| Compound | Symmetry | Theory | Intraband plasma frequency [eV] | Root-mean-square Fermi velocity [×10⁵ m/s] | λ × ρ$_{0}$ [×10⁻¹⁶ Ω m²] | Lowest free-carrier plasma energy [eV] | Drude plasma energy (maximum over directions) [eV] | Resistivity–mean free path product along the best axis [×10⁻¹⁶ Ω m²] |
|---|---|---|---|---|---|---|---|---|
| Hf1 Rh1 Zr1 | I4mm | r2SCAN | 4.09 | 4.18 | 13.2 | 3.62 | 4.31 | 12.0 |
| TiNb3Cr8 | P3m1 | r2SCAN | 2.67 | 2.42 | 18.5 | 2.05 | 2.94 | 16.4 |
| Al1 Ga2 Y1 | P4/mmm | r2SCAN | 6.47 | 8.79 | 11.3 | 6.34 | 6.74 | 11.0 |
| Co2 Hf1 In1 | P4/mmm | r2SCAN | 3.30 | 3.74 | 18.9 | 1.80 | 3.83 | 14.1 |
| Mg3 Pt2 | Immm | r2SCAN | 6.20 | 9.26 | 12.5 | 5.00 | 7.02 | 10.0 |
| Mo7 Nb3 | C2/m | r2SCAN | 7.19 | 8.12 | 8.15 | 6.99 | 7.39 | 7.81 |
| AgTeSe4 | P2/c | r2SCAN+rVV10 | 2.12 | 3.69 | 43.2 | 1.53 | 2.73 | 26.8 |
| BaPt2BiAs | P21/m | r2SCAN | 3.45 | 4.10 | 19.2 | 2.52 | 4.24 | 12.5 |